RhCo8(100) [I4/mmm], film thickness 3.7 Å
functional: PBEsol
D(E) averaged from about 0.2 eV below to about 0.2 eV above E_F: 1.561 states/eV per atom
spin polarization P close to the Fermi level: -74.65 %
highest spin moment of any atom: 1.925 μB